Calculated properties

monoclinic Ag<sub>2</sub>CO<sub>3</sub>, +2.25% shear strain between [001] and [010]; r²SCAN+rVV10+SOC; strain energy E<sub>s</sub>: 0.536 meV atom⁻¹; τ<sub>shear</sub>: 0.632 GPa
NbCoMo<sub>4</sub> [Cmm2]; MS0; DOS within ~0.2 eV of E<sub>F</sub>: 0.679 states/eV per atom
ZrTa3Ge4Te4 [I4mm]; rVV10; mean atomic volume: 23.3 A^3/atom
CuHgGaTe<sub>3</sub> [Cm]; r2SCAN; lowest optical phonon frequency at Γ (imaginary shown as negative): 29.06 cm⁻¹; orientation-averaged phonon thermal conductivity at 300 K: 2.353 W/mK; isotropic average of the lattice thermal conductivity tensor at 300 K in the absence of isotopic disorder: 2.368 W/mK
ilmenite-type ZnGeO<sub>3</sub> [R-3]; r2SCAN (remark: without LO-TO splitting); highest optical phonon frequency at Γ: 708 cm⁻¹
CsRb<sub>2</sub>LaI<sub>6</sub> [R3]; DD-RSH-CAM; calculated E<sub>g</sub> (direct): 6.412 eV
Na<sub>2</sub>ZnSiTe<sub>4</sub> [I-4]; PBEsol; electron effective mass: 1.40 m_0
Ga<sub>8</sub>As<sub>5</sub>Sb<sub>3</sub> [R3m]; optB88-vdW (remark: doubtful: it includes the strain energy of another functional's geometry); heat of formation: -0.22 eV per atom